Computed values

At the r2SCAN+rVV10 level, tetragonal CeNaSe4 [P4/nbm, No. 125] shows an electron effective mass mn* (density of states) of 3.7 m_e, an effective density of states in the conduction band at room temperature of 1.8e+20 cm⁻³, a CB1–CB2 separation within the CBM spin channel of 0.00 eV, an energy distance to the bottom of the conduction band of opposite spin of 0.13 eV, a hole effective mass mp* of 4.0 m_e and a density-of-states mass md* for holes of 3.6 m_e.